{"formula": "4H-SiC", "sg": "P63mc, no. 186", "case": "Ir at the C position, 2a site, CN = 4 (Si), d_avg = 1.89 Å", "xc": "DFT-HSE06", "nearest-neighbour Ir–Si distance, charge state +1 [Å]": 2.19, "off-centre displacement of the Ir atom at charge +1 [Å]": 0.08, "nearest-neighbour Ir–Si distance, charge state 0 [Å]": 2.21, "off-centre displacement of the Ir atom at charge 0 [Å]": 0.43, "nearest-neighbour Ir–Si distance, charge state -1 [Å]": 2.22, "off-centre displacement of the Ir atom at charge -1 [Å]": 0.56}
{"formula": "Heusler Ni2ScAl", "xc": "r2SCAN+SOC", "remark": "not checked against measurements", "ρ₀ × λ, isotropic constant electron mean free path [×10⁻¹⁶ Ω m²]": 9.04}
{"formula": "LuOs2", "sg": "P63/mmc, no. 194", "case": "geometry optimized at the r²SCAN level", "xc": "r2SCAN+SOC", "average Fermi velocity [×10⁵ m/s]": 2.84}
{"formula": "hydrogen interstitial (H_i) in amorphous In2O3", "case": "averaged over sites", "xc": "HSE06 (relaxed in HSE06)", "remark": "a learned potential made the glass; not checked against measurements; leaves out levels buried in the valence band, so may be too shallow; some of its traps are shallow in r2SCAN, and may ionise in a larger cell", "filled Kohn-Sham defect level relative to the conduction band minimum (charge -1, as a hydroxyl beside two trapped electrons) [eV]": -0.66}